Calculated properties

optB88-vdW//rev-vdW-DF2 run on AlI3 adsorbed on Al/Sc-terminated Al3Sc(111) precovered with 2.5 (MeCp) per nm², 2.03 nm² cell (remark: the same calculation in rev-vdW-DF2 missed its lab check on clean surfaces; the surface itself rearranges; it may split as it lands; may include a further rebuilding of the surface) finished: adsorption energy E_ads (negative = bound) = -1.64 eV
r2SCAN with semicore states run on amorphous In-Ga-O with In:Ga = 1:2, O atom (bonded to 1 In and 3 Ga at 1.88 to 2.30 Å), defect-free, quenched sample 4 (remark: such values missed their lab check; a learned potential made the glass) finished: C_Q(¹⁷O) = 2.87 MHz
PBEsol on r2SCAN geometries run on an extra W atom in hydrogenated amorphous silicon nitride (SiN:H) with 20% H, charge +4, Fermi level at mid-gap, mean over cells' lowest sites (remark: not checked against measurements; the glass is a bond-switching model; the guest binds to a flaw of the glass in some cells) finished: solution energy with respect to elemental bulk W = 8.29 eV, solution energy relative to an isolated W atom = -0.86 eV
DD-r2SCAN + one-dimensional multiphonon theory with HSE06 coupling run on wurtzite AlN (P63mc), Cr on Al's site, net spin 4 μB at charge -1 and 5 μB at charge -2 (remark: such values missed their lab check badly, and real capture can be far faster) finished: direct multiphonon electron capture cross-section at 300 K, charge state -1 = 5.8e-18 cm²
rev-vdW-DF2 run on CH3CH2C adsorbate on Al/Cu-terminated η2-CuAl(001) slab (axes b < c < a) finished: shortest C–Al bond length between adsorbate and surface = 1.96 Å, shortest C–Cu bond length between adsorbate and surface = 2.19 Å, C–C bond distance in the adsorbate = 1.53 Å, longest C-H bond length in the adsorbate = 1.11 Å
hybrid DFT (HSE06) run on interstitial hydrogen near the GeO2/Ge(111) heterointerface, 6.2 Å into the Ge from interface 1, bonded to 2 Ge at charge +1, bonded to 1 Ge at charge -1 (remark: one site in one model) finished: net spin magnetic moment in charge state +1 = 0.00 μ_B, closest-neighbor bond length of the H atom, to Ge, charge state +1 = 1.670 Å, IAO partial charge on H (charge state +1) = -0.10 e
rev-vdW-DF2 run on Hf(NH)F4(ad) → Hf(HF)NF3(ad) on HfN(100) (Hf/N-terminated) (remark: this method puts whole depositions too far uphill) finished: ΔE of reaction with adsorbates at infinite separation = 2.67 eV
r2SCAN with a full core hole run on amorphous In-Zn-O with In:Zn = 1:5, O atom (neighbours Zn at 1.96 Å (which has 4 O), Zn at 1.98 Å (4 O), Zn at 2.13 Å (4 O), In at 2.17 Å (5 O); 2.84 Å from the defect) at an O vacancy (charge 0; the missing O was bonded to 4 Zn; nearest metals Zn at 1.7 Å, Zn at 1.9 Å, Zn at 2.1 Å, Zn at 2.8 Å and Zn at 2.9 Å), 1 eV broadening, energy scale calibrated to ZnO's measured peak (remark: such values missed their lab check; a learned potential made the glass; it may ionize in a larger cell) finished: E_onset (O K-edge, σ = 0.25 Mb) = 531.65 eV, O K-edge absorption centroid position in the 528–548 eV window = 538.34 eV, energy of the 1st of 5 peaks in the oxygen K-edge X-ray absorption spectrum = 532.8 eV, energy of the 2nd of 5 peaks in the O K-edge XANES = 534.2 eV, O K-edge photoabsorption peak location (no. 3 of 5) = 537.9 eV, position of the 4th of 5 absorption peaks at the O K edge = 543.0 eV
harmonic transition-state theory on optB88-vdW//rev-vdW-DF2 run on *SiH3N(CH3)2 → *SiH2N(CH3)2 + *H on the Co/Si-terminated CoSi2(110) facet (remark: the same calculation in rev-vdW-DF2 missed its lab check on barriers; an adsorbed state has a lower form, perhaps behind a barrier; it probably has a faster way to split; DFT didn't follow the whole path) finished: log10 k_fwd (s⁻¹) at 200 °C = 11.4, log10 k_fwd (s⁻¹) at 300 °C = 11.5, log10 k_fwd (s⁻¹) at 400 °C = 11.6
HSE06 on r2SCAN geometries run on amorphous InGaZnO4 quenched at 270 K/ps, In atom (bonded to 5 O; 2.60 Å from the defect) at interstitial H (charge +1; as a hydroxyl; nearest metals Zn at 2.6 Å, In at 2.6 Å, In at 2.7 Å, Zn at 2.9 Å and Ga at 3.2 Å) (remark: such values missed their lab check, which had only other elements; a learned potential made the glass; includes a lasting rearrangement of the glass; the sign means little, as η is near 1) finished: indium-115 quadrupolar coupling C_Q = 116 MHz
DFT (r2SCAN) run on amorphous In-Zn-O with In:Zn = 2:1, O atom (bonded to 3 In and 1 Zn; 3.95 Å from the defect) at interstitial H (charge +1; as a hydroxyl; nearest metals Zn at 2.3 Å, In at 2.6 Å, In at 2.7 Å, In at 2.7 Å and In at 2.8 Å) (remark: such values missed their lab check; a learned potential made the glass; the structure isn't a minimum in HSE06) finished: C_Q(¹⁷O) = 2.72 MHz, electric field gradient asymmetry parameter = 0.33
DFT (PBEsol) run on Zn_4 on clean TiC(100), unreacted with the surface (remark: the same calculation in r2SCAN+rVV10 missed its lab check) finished: E(heaped or upright) − E(flat-lying) = 0.65 eV
DD-PBE0 on r2SCAN geometries run on an extra Zn atom in amorphous SrTiO3, Fermi level at mid-gap (remark: not checked against measurements; a learned potential made the glass) finished: most stable charge state = 2 e
DFT (r2SCAN) run on amorphous In-Ga oxide (In:Ga = 3:1), O atom (bonded to 3 In; 3.92 Å from the defect) at an O vacancy with one H 3.2 Å away (charge -1; as H on metal; the missing O was bonded to 4 In; the metals nearest to the vacant site are In at 1.8 Å, In at 1.8 Å, In at 2.4 Å, In at 3.8 Å and In at 3.8 Å) (remark: such values missed their lab check; a learned potential made the glass; metals trap two of the electrons, and in HSE06 such forms are almost never as stable as charge +1) finished: C_Q(¹⁷O) = 3.01 MHz, electric field gradient asymmetry parameter = 0.12
r2SCAN+rVV10//rev-vdW-DF2 run on CH3 adsorbed on Al/Ni-terminated NiAl(110) precovered with 1.2 iPr-amd per nm², 1.64 nm² cell, iPr-amd: N,N'-diisopropylacetamidinate (remark: the same calculation in rev-vdW-DF2 missed its lab check on clean surfaces; the clean surface's cell may differ in width) finished: change in E_ads with respect to the pristine surface (positive = less strongly bound) = 0.13 eV
ωB97M-V/SMD//B3LYP-D4 run on cleavage of the Si–O bond by aqueous HF2⁻ in the Si(OH)2F-OSiH3 cluster model of SiO2, 6 further explicit waters, etchant at 1 mol/L, associative path (remark: this method missed its lab check) finished: electronic energy of the pre-reaction complex with respect to the separated reactants = -44.1 kJ/mol, electronic energy change from the separated reactants to the first transition state (forming the Si-F bond) = -31.4 kJ/mol, electronic energy change from the separated reactants to the first intermediate (adduct) = -60.0 kJ/mol, electronic energy of TS2 (H transfer) relative to the separated reactants = -35.5 kJ/mol, electronic energy of the second intermediate (adduct) relative to the isolated reactants = -45.5 kJ/mol, ΔEel of the Si–O bond-breaking transition state TS3 vs. separated reactants = -41.4 kJ/mol
harmonic transition-state theory on r2SCAN+rVV10//rev-vdW-DF2 run on elementary step CH3CH(CH3)OH* → CH3CH(CH3)O* + H* on PF3-covered Ru(0001) with 2.9 preadsorbed PF3 per nm², 1.02 nm² cell (remark: the same calculation in rev-vdW-DF2 missed its lab check on clean surfaces' barriers; any barrier to entering the layer is left out; may be too fast, as any rise to the separated fragments isn't counted) finished: base-10 logarithm of the reaction probability per incident gas molecule at 300 °C, if not blocked by the layer = 0.0
r2SCAN+rVV10//rev-vdW-DF2 run on SiH2I2* → SiHI2* + H* on Co/Si-terminated CoSi(100) with 0.6 iPr-dad per nm², 1.56 nm² cell, iPr-dad: 1,4-diisopropyl-1,4-diazabutadiene (remark: the same calculation in rev-vdW-DF2 missed its lab check on clean surfaces' barriers; an adsorbed state may be short-lived; the slab's lower magnetic state isn't used) finished: ETS − E(separately adsorbed products) = 0.56 eV
rev-vdW-DF2//r2SCAN+rVV10 run on low-cristobalite SiO2(101) carrying 4.9 single (Q³) SiOH groups per 100 Å², reaction Ge-O-H* + ZnEt2 → Ge-O-ZnEt* + C2H6 (next cycle's ligand exchange; following O-H* + GeCl4 → O-GeCl3* + HCl and then O-GeCl3* + H2O → O-GeCl2(OH)* + HCl and then O-GeCl2(OH)* + H2O → O-GeCl(OH)2* + HCl and then O-GeCl(OH)2* + H2O → O-Ge(OH)3* + HCl; the grafted Ge is bonded to one O of the surface), 1.63 nm² cell (remark: r2SCAN+rVV10 missed its lab check on barriers; other bonds change too) finished: E(TS) − E(adsorbed products) = 1.81 eV
optB88-vdW//rev-vdW-DF2 run on RuF5 adsorbate on RuSi(110) in the CsCl structure, terminated by both Ru and Si, carrying 10.3 preadsorbed H per nm², 0.97 nm² cell (remark: the same calculation in rev-vdW-DF2 missed its lab check on clean surfaces; the layer rearranges into a higher form than its reference, and a lower one may exist; it may split as it lands) finished: adsorption energy E_ads (negative = bound) = -4.69 eV
transition-state theory on RPBE//r2SCAN+rVV10 run on hydroxylated m-HfO2(001) with 7.6 bridging OH per nm², reaction O-H* + O-Ta(NtBu)(NEt2)2* → (O)2Ta(NtBu)(NEt2)* + HNEt2 (later ligand exchange; following O-H* + Ta(NtBu)(NEt2)3 → O-Ta(NtBu)(NEt2)2* + HNEt2; the grafted Ta is bonded to two O and one OH of the surface), 1.06 nm² cell (remark: r2SCAN+rVV10 missed its lab check on barriers) finished: base-10 logarithm of the rate constant in s⁻¹ for crossing the activation barrier at 100 °C = 6.8, base-10 logarithm of the rate constant in s⁻¹ for crossing the activation barrier at 200 °C = 8.1, base-10 logarithm of the rate constant in s⁻¹ for crossing the activation barrier at 300 °C = 8.9, base-10 logarithm of the rate constant in s⁻¹ for crossing the activation barrier at 400 °C = 9.5
DFT (r2SCAN) run on Si (Fd-3m, no. 227), Mo_i at the core of the undissociated 60° dislocation, Burgers vector 1/2⟨110⟩, line along ⟨110⟩, glide plane (111), core structure: glide set, with a 5/7 ring and its core atoms paired along the line, one defect per 15.4 Å of line (remark: not checked against measurements) finished: +1/0 charge-state transition energy in the bulk crystal, away from the dislocation, referenced to the bulk valence band edge = 0.08 eV
ωB97M-V//ωB97X-D3(BJ) run on gas-phase ligand-exchange intermediate (reactants Hf(CH3O)2(CH3)2 + Al(CH3)3, products Hf(CH3O)(CH3)3 + Al(CH3O)(CH3)2), singlet, with both the old and the new bonds (remark: not checked against measurements) finished: relative enthalpy ΔH at 298 K (isolated reactants taken as zero) = -108.7 kJ/mol
optB88-vdW on rev-vdW-DF2 geometries run on bare Pt(111), ordered monolayer of the phosphonic acid C12H11O3P (R-PO(OH)2 → RPO3H* + ½ H2, R = biphenyl-4-yl), 5 molecules per nm², 2 per cell (remark: this kind of calculation missed its lab check; such changes were mostly too negative; noisy by about 0.05 eV; includes a rearrangement of the surface) finished: work function change upon coating = -2.71 eV